{"formula": "low-density a-InGaZnO₄ (ρ = 5.24 g/cm³)", "case": "Zn atom (bonded to 3 O; 3.87 Å from the defect) at interstitial H (charge -1; as H on metal; nearest metals Zn at 1.6 Å, Zn at 1.8 Å, Zn at 3.3 Å, Ga at 3.4 Å and Ga at 3.7 Å)", "xc": "LAK on r²SCAN geometries", "remark": "such values missed their lab check; a learned potential made the glass; usually not the lowest form at this charge", "electric quadrupole interaction constant C_Q(⁶⁷Zn) [MHz]": 47.8}
{"formula": "amorphous GaZnO_x (Ga/Zn = 1/1)", "case": "Zn atom (bonded to 4 O at 1.85 to 2.04 Å), pristine, quenched model 1", "xc": "r²SCAN with semicore states", "remark": "such values missed their lab check; a learned potential made the glass", "electric quadrupole interaction constant C_Q(⁶⁷Zn) [MHz]": -21.2}
{"formula": "amorphous oxide with a metal composition of In:Ga:Zn = 1:3:6", "case": "Zn atom (with a share of the trapped electrons; neighbours O at 2.02, 2.05 and 2.07 Å; nearest metal Zn at 2.51 Å; 5.13 Å from the defect) at interstitial H (charge -1; as a hydroxyl; nearest metals Zn at 2.5 Å, Zn at 2.6 Å, Zn at 2.7 Å, Ga at 2.8 Å and Ga at 2.8 Å)", "xc": "LAK on r²SCAN geometries", "remark": "such values missed their lab check; a learned potential made the glass; metals trap two of the electrons, and in HSE06 such forms are almost never as stable as charge +1", "electric quadrupole interaction constant C_Q(⁶⁷Zn) [MHz]": 18.2, "η (EFG)": 0.61}
{"formula": "amorphous InZnO_x (In/Zn = 1/1)", "case": "Zn atom (bonded to 4 O; 3.30 Å from the defect) at an O vacancy (charge +2; the missing O was bonded to 3 In; nearest metals In at 1.9 Å, In at 2.1 Å, In at 2.6 Å, Zn at 2.9 Å and Zn at 3.3 Å)", "xc": "HSE06 on r²SCAN geometries", "remark": "such values missed their lab check; a learned potential made the glass; the sign means little, as η is near 1", "electric quadrupole interaction constant C_Q(⁶⁷Zn) [MHz]": 15.7}
{"formula": "amorphous oxide with a metal composition of In:Ga:Zn = 2:2:1", "case": "Zn atom (neighbours O at 1.91, 1.97, 2.00 and 2.07 Å; nearest metal Ga at 3.11 Å; 2.37 Å from the defect) at interstitial H (charge +1; as a hydroxyl; nearest metals Zn at 2.4 Å, Zn at 2.4 Å, In at 2.7 Å, In at 3.4 Å and Ga at 3.5 Å)", "xc": "HSE06 on r²SCAN geometries", "remark": "such values missed their lab check; a learned potential made the glass", "electric quadrupole interaction constant C_Q(⁶⁷Zn) [MHz]": -16.8, "η (EFG)": 0.60}
{"formula": "amorphous In-Ga-Zn oxide (In:Ga:Zn = 1:1:2)", "case": "Zn atom (bonded to 4 O at 1.93 to 2.09 Å) (the higher in coupling of 2 such), defect-free, quenched sample 6", "xc": "r²SCAN with semicore states", "remark": "such values missed their lab check; a learned potential made the glass", "electric quadrupole interaction constant C_Q(⁶⁷Zn) [MHz]": 33.1}
{"formula": "amorphous oxide with a metal composition of In:Ga:Zn = 1:3:2", "case": "Zn atom (bonded to 4 O; 3.60 Å from the defect) (the lower in coupling of 2 such) at an O vacancy (charge +2; the missing O was bonded to 2 In and 1 Zn; nearest metals In at 2.2 Å, In at 2.5 Å, Zn at 2.7 Å, Ga at 3.4 Å and Ga at 3.5 Å)", "xc": "HSE06 on r²SCAN geometries", "remark": "such values missed their lab check; a learned potential made the glass; includes a lasting rearrangement of the glass", "electric quadrupole interaction constant C_Q(⁶⁷Zn) [MHz]": 21.2}
{"formula": "amorphous InZnO_x (In/Zn = 1/5)", "case": "Zn atom (bonded to 4 O at 1.92 to 1.98 Å), pristine, quenched model 1", "xc": "HSE06 on r²SCAN geometries", "remark": "such values missed their lab check; a learned potential made the glass", "electric quadrupole interaction constant C_Q(⁶⁷Zn) [MHz]": 17.2}
{"formula": "amorphous oxide with a metal composition of In:Ga:Zn = 1:1:4", "case": "Zn atom (bonded to 4 O; 3.14 Å from the defect) at an O vacancy (charge +2; the missing O was bonded to 1 In, 1 Ga and 2 Zn; nearest metals Zn at 1.7 Å, Zn at 2.1 Å, Ga at 2.3 Å, In at 2.7 Å and Zn at 3.1 Å)", "xc": "LAK on r²SCAN geometries", "remark": "such values missed their lab check; a learned potential made the glass", "electric quadrupole interaction constant C_Q(⁶⁷Zn) [MHz]": -20.6}
{"formula": "amorphous oxide with a metal composition of In:Ga:Zn = 2:1:2", "case": "Zn atom (with a share of the trapped electrons; neighbours O at 1.92, 1.98 and 2.07 Å; nearest metal In at 2.62 Å; 4.04 Å from the defect) at interstitial H (charge -1; as a hydroxyl; nearest metals Zn at 2.4 Å, Zn at 2.4 Å, Zn at 2.6 Å, In at 2.9 Å and In at 3.0 Å)", "xc": "LAK on r²SCAN geometries", "remark": "such values missed their lab check; a learned potential made the glass; it may ionize in a larger cell; metals trap two of the electrons, and in HSE06 such forms are almost never as stable as charge +1; includes a lasting rearrangement of the glass", "electric quadrupole interaction constant C_Q(⁶⁷Zn) [MHz]": 16.0, "η (EFG)": 0.44}
{"formula": "amorphous oxide with a metal composition of In:Ga:Zn = 4:1:1", "case": "Zn atom (bonded to 4 O; to 5 O without the defect; 3.49 Å from the defect) at interstitial H (charge -1; as H on metal; nearest metals In at 1.8 Å, In at 2.5 Å, In at 2.9 Å, Zn at 3.3 Å and Zn at 3.5 Å)", "xc": "HSE06 on r²SCAN geometries", "remark": "such values missed their lab check; a learned potential made the glass; usually not the lowest form at this charge; includes a lasting rearrangement of the glass", "electric quadrupole interaction constant C_Q(⁶⁷Zn) [MHz]": -22.9}
{"formula": "amorphous oxide with a metal composition of In:Ga:Zn = 5:1:6", "case": "Zn atom (bonded to 4 O; 3.81 Å from the defect) at an O vacancy holding one H (charge +1; as H on metal; the missing O was bonded to 2 In and 2 Zn; nearest metals Zn at 2.0 Å, In at 2.3 Å, Zn at 2.4 Å, In at 2.5 Å and Zn at 2.9 Å)", "xc": "LAK on r²SCAN geometries", "remark": "such values missed their lab check; a learned potential made the glass", "electric quadrupole interaction constant C_Q(⁶⁷Zn) [MHz]": 17.5}
{"formula": "amorphous GaZnO_x (Ga/Zn = 1/5)", "case": "Zn atom (bonded to 3 O; to 4 O without the defect; 2.53 Å from the defect) at an O vacancy (charge +2; the missing O was bonded to 1 Ga and 2 Zn; nearest metals Zn at 2.0 Å, Ga at 2.0 Å, Zn at 2.5 Å, Zn at 3.2 Å and Ga at 3.2 Å)", "xc": "LAK on r²SCAN geometries", "remark": "such values missed their lab check; a learned potential made the glass", "electric quadrupole interaction constant C_Q(⁶⁷Zn) [MHz]": 55.9}
{"formula": "amorphous InZnO_x (In/Zn = 1/3)", "case": "Zn atom (bonded to 4 O; 2.92 Å from the defect) at interstitial H (charge +1; as a hydroxyl; nearest metals Zn at 2.4 Å, Zn at 2.4 Å, Zn at 2.5 Å, Zn at 2.9 Å and Zn at 2.9 Å)", "xc": "HSE06 on r²SCAN geometries", "remark": "such values missed their lab check; a learned potential made the glass", "electric quadrupole interaction constant C_Q(⁶⁷Zn) [MHz]": 18.5}
{"formula": "amorphous oxide with a metal composition of In:Ga:Zn = 5:1:3", "case": "Zn atom (bonded to 5 O at 1.95 to 2.19 Å), pristine, quenched model 4", "xc": "LAK on r²SCAN geometries", "remark": "such values missed their lab check; a learned potential made the glass", "electric quadrupole interaction constant C_Q(⁶⁷Zn) [MHz]": 21.7}
{"formula": "amorphous GaZnO_x (Ga/Zn = 1/2)", "case": "Zn atom (neighbours O at 1.93, 1.96 and 2.11 Å; H at 1.71 Å; nearest metal Zn at 2.84 Å; 1.71 Å from the defect) at an O vacancy holding one H (charge +1; as H on metal; the missing O was bonded to 4 Zn; nearest metals Zn at 1.8 Å, Zn at 2.0 Å, Zn at 2.5 Å, Zn at 3.0 Å and Ga at 3.0 Å)", "xc": "DFT (r2SCAN)", "remark": "such values missed their lab check; a learned potential made the glass; the sign means little, as η is near 1", "electric quadrupole interaction constant C_Q(⁶⁷Zn) [MHz]": 19.9, "η (EFG)": 0.90}
{"formula": "amorphous oxide with a metal composition of In:Ga:Zn = 2:1:1", "case": "Zn atom (bonded to 4 O; 3.72 Å from the defect) at interstitial H (charge -1; as a hydroxyl; nearest metals Ga at 2.3 Å, Ga at 2.4 Å, Zn at 2.6 Å, Zn at 2.6 Å and Zn at 2.6 Å)", "xc": "LAK on r²SCAN geometries", "remark": "such values missed their lab check; a learned potential made the glass; it may ionize in a larger cell; metals trap two of the electrons, and in HSE06 such forms are almost never as stable as charge +1", "electric quadrupole interaction constant C_Q(⁶⁷Zn) [MHz]": -10.1}
{"formula": "amorphous GaZnO_x (Ga/Zn = 2/1)", "case": "Zn atom (bonded to 5 O at 2.03 to 2.26 Å), pristine, quenched model 2", "xc": "DFT (r2SCAN)", "remark": "such values missed their lab check; a learned potential made the glass", "electric quadrupole interaction constant C_Q(⁶⁷Zn) [MHz]": 14.0, "η (EFG)": 0.36}
{"formula": "amorphous oxide with a metal composition of In:Ga:Zn = 4:2:3", "case": "Zn atom (bonded to 4 O at 1.94 to 2.12 Å), pristine, quenched model 2", "xc": "HSE06 on r²SCAN geometries", "remark": "such values missed their lab check; a learned potential made the glass", "electric quadrupole interaction constant C_Q(⁶⁷Zn) [MHz]": 30.2}